DFT results

FrMnSb in #129, Si substitutional on Sb, substituted fraction x = 1/8; GAM; M_tot per cell: 0.986 μB; maximum local spin moment: 4.198 μB
MoPd9Ag2 in #123; r2SCAN+rVV10; density of states within about 0.4 eV of the Fermi energy: 0.907 states/eV per atom
Hf2GaC in #166, neutral C vacancy, 28-atom supercell; HISS; density of states within about 0.4 eV of the Fermi energy: 0.268 states/eV per atom
TiTaC in R3m, neutral Ti vacancy (site 1 of 2), 24-atom cell; DFT-LDA; density of states within about 0.4 eV of the Fermi energy: 0.556 states/eV per atom
Ta4Pt in I4/m, (100) surface, 3.5 Å film; TM (remark: doubtful: it includes the strain energy of another functional's geometry); E_surf: 2.8 J m-2
Pb6S5Se in #47, P substitutional on S (site 3 of 3), substituted fraction x = 1/10; r2SCAN meta-GGA; substitutional energy: 2.0 eV
In2GaSb3 in #4, Cd substitutional on Ga, substituted fraction x = 1/4; HSE06 hybrid DFT (remark: doubtful: it includes the strain energy of another functional's geometry); substitutional energy: 0.7 eV
Sc3PtAu2In3 in #157, Cd substitutional on Au, substituted fraction x = 1/6; r2SCAN meta-GGA; density of states within about 0.4 eV of the Fermi energy: 0.417 states/eV per atom
MnRh3Ga2 in #164, (11-20) facet, film thickness 6.3 Å; r2SCAN meta-GGA; electron work function: 4.7 eV
In6As5Sb in #5, Pb substitutional on In (next to 4 As), substituted fraction x = 1/24; r2SCAN meta-GGA (remark: doubtful: it includes the strain energy of another functional's geometry); substitutional energy: 1.1 eV
Y2RhAl4Ge2 in #139, (1 0 0) facet, film thickness 6.2 Å; DFT (PBEsol); electron work function: 4.1 eV
Ti4Ag3Au3 in #65; r2SCAN meta-GGA (remark: doubtful: the cell and its end members may not have kept one structure); energy of mixing ΔE_mix (reference states: Ti2Au3 and Ti2Ag3, both in space group I4/mmm): -30.14 meV atom⁻¹
chalcopyrite zinc tin phosphide; optB88-vdW; calculated largest energy gap near the Fermi level: 0.741 eV; calculated gap between the highest occupied and lowest unoccupied levels: 0.741 eV; vs experiment: band gap 1.45 eV (chalcopyrite, 300 K, direct, undoped)
Ca9In3O2 in #164, Ge substitutional on In (site 2 of 2), substituted fraction x = 1/6; vdW-DF2 (remark: doubtful: it includes the strain energy of another functional's geometry); substitutional energy: -0.6 eV
B3P2Sb in Imm2, Ge substituting for B (next to 3 P and 1 Sb), 1 in 27; DFT-LDA (remark: doubtful: it includes the strain energy of another functional's geometry); substitutional energy: 2.1 eV
Hf4NbCN4 in #8, neutral N vacancy (site 4 of 4), 30-atom supercell; r2SCAN meta-GGA; density of states within about 0.4 eV of the Fermi energy: 0.316 states/eV per atom